We ran DFT-r2SCAN on the (11-20) Ni3Sn-type AlLa3 surface (P6_3/mmc, #194) and found that its surface energy is 0.9 J m-2.
We ran DFT-r2SCAN on InY2 (P6_3/mmc, #194) and found that its E_form is -0.5 eV/atom.